Simulation summary

When the etch step (*Si)SiF3 + Br2(g) → *SiBr + SiBrF3(g) (Br2 breaking the last Si-Si back bond; once the site has reacted with 2 F2) on Si(100)-(2×1), with one F on each dimer atom (1.18 nm² cell) is calculated with rev-vdW-DF2//r2SCAN+rVV10 (remark: not checked against measurements; may include the relief of strain in an etched pit), the reaction energy (from the separated reactants to the separated products) is -2.14 eV.